Simulation summary

MACE-MPA-0+D3(BJ) (machine-learned potential) run on In4AlN5 in I-4m2 finished: elastic stiffness constant C44 = 75.82 GPa, νH = 0.326, Vickers hardness predicted by an empirical model = 7.994 GPa, speed of sound (longitudinal, polycrystalline) = 5.675 km/s, shear sound speed (polycrystalline) = 2.883 km/s, Debye temperature ΘD from the average sound velocity = 394.5 K
PET-MAD-S 1.6 (machine-learned potential) run on CaSrSTe in #160 finished: elastic stiffness constant C44 = 36.18 GPa, νH = 0.242, speed of sound (longitudinal, polycrystalline) = 4.566 km/s, shear sound speed (polycrystalline) = 2.664 km/s, Debye temperature ΘD from the average sound velocity = 283.7 K
PET-OMAD-S (machine-learned potential) run on Ag2CuSbS4 in #121 finished: elastic stiffness constant C44 = 24.38 GPa, νH = 0.381, speed of sound (longitudinal, polycrystalline) = 4.133 km/s, shear sound speed (polycrystalline) = 1.812 km/s, Debye temperature ΘD from the average sound velocity = 218.6 K
PET-OMat-S (machine-learned potential) run on W4C2SiGe in #187 finished: elastic stiffness constant C44 = 106.9 GPa, νH = 0.352, speed of sound (longitudinal, polycrystalline) = 4.960 km/s, shear sound speed (polycrystalline) = 2.373 km/s, Debye temperature ΘD from the average sound velocity = 335.9 K
PET-MAD-S 1.6 (machine-learned potential) run on ordered HgS0.75Se0.25 in #139 finished: elastic stiffness constant C44 = 23.79 GPa, νH = 0.385, speed of sound (longitudinal, polycrystalline) = 3.124 km/s, shear sound speed (polycrystalline) = 1.349 km/s, Debye temperature ΘD from the average sound velocity = 162.2 K
SevenNet-l3i5 (machine-learned potential) run on BeHgCd2S4 in #160 finished: elastic stiffness constant C44 = 13.16 GPa, νH = 0.438, speed of sound (longitudinal, polycrystalline) = 3.630 km/s, shear sound speed (polycrystalline) = 1.204 km/s, Debye temperature ΘD from the average sound velocity = 142.7 K
PET-OMAD-S (machine-learned potential) run on ordered Ta0.5Nb0.5Ni in #123 finished: elastic stiffness constant C44 = 96.97 GPa, νH = 0.352, speed of sound (longitudinal, polycrystalline) = 4.944 km/s, shear sound speed (polycrystalline) = 2.363 km/s, Debye temperature ΘD from the average sound velocity = 329.4 K
PET-OMat-S (machine-learned potential) run on SnSi5C6 in P3m1 finished: elastic stiffness constant C44 = 135.2 GPa, νH = 0.169, Vickers hardness predicted by an empirical model = 23.49 GPa, speed of sound (longitudinal, polycrystalline) = 9.863 km/s, shear sound speed (polycrystalline) = 6.224 km/s, Debye temperature ΘD from the average sound velocity = 905.7 K
EAM (force field) run on Ta2Pd in #129 finished: elastic stiffness constant C44 = 82.33 GPa, νH = 0.360, speed of sound (longitudinal, polycrystalline) = 4.085 km/s, shear sound speed (polycrystalline) = 1.910 km/s, Debye temperature ΘD from the average sound velocity = 246.9 K
PET-OMat-S (machine-learned potential) run on BaIrTe in #187 finished: elastic stiffness constant C44 = 20.50 GPa, νH = 0.406
SevenNet-l3i5 (machine-learned potential) run on Co4Rh in #87 finished: elastic stiffness constant C44 = 150.9 GPa, νH = 0.334, speed of sound (longitudinal, polycrystalline) = 5.646 km/s, shear sound speed (polycrystalline) = 2.820 km/s, Debye temperature ΘD from the average sound velocity = 417.9 K
PET-OMat-S (machine-learned potential) run on Ti2VC in #194 finished: elastic stiffness constant C44 = 33.50 GPa, νH = 0.311, speed of sound (longitudinal, polycrystalline) = 6.712 km/s, shear sound speed (polycrystalline) = 3.514 km/s, Debye temperature ΘD from the average sound velocity = 492.8 K
SevenNet-l3i5 (machine-learned potential) run on YZrInGa in #99 finished: elastic stiffness constant C44 = 33.25 GPa, νH = 0.366, speed of sound (longitudinal, polycrystalline) = 4.129 km/s, shear sound speed (polycrystalline) = 1.897 km/s, Debye temperature ΘD from the average sound velocity = 225.4 K
PET-OMAD-S (machine-learned potential) run on ordered AlP0.8Sb0.2 in #82 finished: elastic stiffness constant C44 = 51.30 GPa, νH = 0.276, Vickers hardness predicted by an empirical model = 5.965 GPa, speed of sound (longitudinal, polycrystalline) = 6.649 km/s, shear sound speed (polycrystalline) = 3.699 km/s, Debye temperature ΘD from the average sound velocity = 438.4 K
MACE-MPA-0 (machine-learned potential) run on TiHf4AlC2 in #187 finished: elastic stiffness constant C44 = 59.39 GPa, νH = 0.274, speed of sound (longitudinal, polycrystalline) = 4.927 km/s, shear sound speed (polycrystalline) = 2.750 km/s, Debye temperature ΘD from the average sound velocity = 356.4 K
MACE-MPA-0 (machine-learned potential) run on Hf2CSe in #160 finished: elastic stiffness constant C44 = 97.65 GPa, νH = 0.256, speed of sound (longitudinal, polycrystalline) = 5.077 km/s, shear sound speed (polycrystalline) = 2.907 km/s, Debye temperature ΘD from the average sound velocity = 382.2 K
PET-MAD-S 1.6 (machine-learned potential) run on Ti2HfNbC4 in P4mm finished: elastic stiffness constant C44 = 155.2 GPa, νH = 0.201, speed of sound (longitudinal, polycrystalline) = 7.884 km/s, shear sound speed (polycrystalline) = 4.822 km/s, Debye temperature ΘD from the average sound velocity = 711.4 K
PBEsol run on Ba2CdH6 in #225 finished: elastic stiffness constant C44 = 27.33 GPa, νH = 0.221, speed of sound (longitudinal, polycrystalline) = 3.841 km/s, shear sound speed (polycrystalline) = 2.299 km/s, Debye temperature ΘD from the average sound velocity = 311.7 K
PET-MAD-S 1.6+D3(BJ) (machine-learned potential) run on Mg3CdZn2S6 in #156 finished: elastic stiffness constant C44 = 17.69 GPa, νH = 0.351, speed of sound (longitudinal, polycrystalline) = 5.361 km/s, shear sound speed (polycrystalline) = 2.566 km/s, Debye temperature ΘD from the average sound velocity = 307.8 K
PET-OMat-S+D3(BJ) (machine-learned potential) run on HfZrSnSe6 in #149 finished: elastic stiffness constant C44 = 14.28 GPa, νH = 0.261
EAM (force field) run on L10 NiPd in P4/mmm finished: elastic stiffness constant C44 = 79.19 GPa, νH = 0.356, speed of sound (longitudinal, polycrystalline) = 4.601 km/s, shear sound speed (polycrystalline) = 2.176 km/s, Debye temperature ΘD from the average sound velocity = 309.0 K
MACE-MPA-0 (machine-learned potential) run on Na2MgSnSe4 in #82 (remark: doubtful: it relaxed to a cell whose proportions differ from the given one's by over 8%) finished: elastic stiffness constant C44 = 12.22 GPa, νH = 0.372, speed of sound (longitudinal, polycrystalline) = 3.152 km/s, shear sound speed (polycrystalline) = 1.421 km/s, Debye temperature ΘD from the average sound velocity = 152.5 K
PET-OMat-S (machine-learned potential) run on BeCd3S2Te2 in R3m finished: elastic stiffness constant C44 = 14.29 GPa, νH = 0.330, speed of sound (longitudinal, polycrystalline) = 3.731 km/s, shear sound speed (polycrystalline) = 1.880 km/s, Debye temperature ΘD from the average sound velocity = 207.6 K
PET-MAD-S 1.6 (machine-learned potential) run on NaTaN2 in #122 finished: elastic stiffness constant C44 = 47.91 GPa, νH = 0.276, speed of sound (longitudinal, polycrystalline) = 4.154 km/s, shear sound speed (polycrystalline) = 2.311 km/s, Debye temperature ΘD from the average sound velocity = 305.5 K